Calculated properties

formula	symmetry	system	theory	remark	ionisation energy [eV]
alpha-LiAlO2	R-3m	(11-20) surface, 7.0 Å film	PBEsol	-	5.66
GeO3Ti	R-3	sheet, 2 monolayers	rev-vdW-DF2	-	5.55
ordered Ge0.5Si0.5O2 (100) surface	P-421m	8.6 Å thick film	PBEsol	-	8.42
ordered SnS0.5Se0.5	Amm2	sheet, 4 monolayers	rev-vdW-DF2	doubtful	4.13
titanium ruthenium telluride TiRuTe	F-43m	(110) facet, 4.3 Å thick film	WC	-	4.02
Ga2InPAs2	I-4m2	(100) surface, 8.1 Å film	HSE06@PBE	-	5.26
PtS4Se4Sn2Zr	-	sheet	PBE	-	6.16
AlAsGa2Sb2 (11-20) surface	P3m1	8.5 Å thick film	SCAN	-	4.94